orthorhombic Hf3InZr2 (space group Cmmm) by DFT (r2SCAN) => modulus of rigidity 45.0 GPa, tensile modulus 118 GPa, Poisson ratio (ν) 0.31, theoretical density 10.3 g/cm³, bulk modulus −V(∂P/∂V) 102 GPa, universal anisotropy 1.3
tetragonal Hf5IrMn4 (space group P4/mmm) by DFT (r2SCAN) => mean Hf Bader volume 14.6 Å³, mean Mn Bader volume 17.6 Å³, mean Ir Bader volume 22.6 Å³
orthorhombic B14NaSc (space group Imma) by DFT (r2SCAN) => Sc quadrupolar coupling constant C_Q (absolute value) 49.0 MHz, frequency of the uppermost Sc NQR line 9.69 MHz
monoclinic Bi3NbO9Ti (space group P2_1) by DFT (r2SCAN) => bulk modulus −V(∂P/∂V) 74.1 GPa
tetragonal Au2LaSr2 (space group P4/mbm) by DFT (r2SCAN) => ħω_p 2.54 eV, √⟨v_F²⟩ 2.92 ×10⁵ m/s, figure of merit ρ_0λ 25.4 ×10⁻¹⁶ Ω m², min. plasma freq. 2.53 eV, maximum plasma energy ħω_p 2.55 eV, ρ × λ (best axis) 25.0 ×10⁻¹⁶ Ω m²
Zr2Ni9Ga (space group P4/mmm) by DFT (r2SCAN) => enthalpy of formation -0.37 eV per atom
tetragonal Al4Ca2InPt3 (space group P-4m2) by DFT (r2SCAN) => Pt–Al nearest-neighbor distance 2.47 Å, In–Al nearest-neighbor distance 2.66 Å, Ca–Al nearest-neighbor distance 3.23 Å
LaIrCuSi2 (space group I-4m2) by DFT (r2SCAN) => La 5d electron count per atom (filled states) 2.3, occupied La 5d band centre relative to E_F -2.87 eV, La 4f electron count per atom (filled states) 0.2, occupied La 4f band centre relative to E_F -2.22 eV, Ir 5d electron count per atom (filled states) 8.1, occupied Ir 5d band centre relative to E_F -3.24 eV
tetragonal Ag2MgSr5 (space group I4/mcm) by DFT (r2SCAN) => mean Sr Bader volume 27.9 Å³, mean Mg Bader volume 74.8 Å³, mean Ag Bader volume 46.4 Å³
tetragonal Pd9TaTi2 (space group P4/mmm) by DFT (r2SCAN) => Ti–Pd nearest-neighbor distance 2.72 Å, nearest-neighbour spacing d(Pd–Pd) 2.76 Å, Ta–Pd nearest-neighbor distance 2.76 Å
orthorhombic Ca2GeN (space group Cmcm) by DFT (r2SCAN) => ħω_p 3.93 eV, √⟨v_F²⟩ 7.11 ×10⁵ m/s, figure of merit ρ_0λ 27.1 ×10⁻¹⁶ Ω m², min. plasma freq. 0.56 eV, maximum plasma energy ħω_p 6.10 eV, ρ × λ (best axis) 12.8 ×10⁻¹⁶ Ω m²
orthorhombic CoInMg2 (space group Cmcm) by DFT (r2SCAN) => Co quadrupolar coupling constant C_Q (absolute value) 28.6 MHz, frequency of the uppermost Co NQR line 5.98 MHz, electric field gradient V_zz at In 20.3 ×10²¹ V/m², EFG asymmetry parameter η at the In site 0.36, In quadrupolar coupling constant C_Q (absolute value) 379 MHz, frequency of the uppermost In NQR line 62.5 MHz